Calculated properties

At the WC level, Pb2 S1 Te1 [#12] (remark: doubtful: it includes the strain energy of another functional's geometry) shows a relative energy vs. I41/amd ordering of -36.23 meV per atom.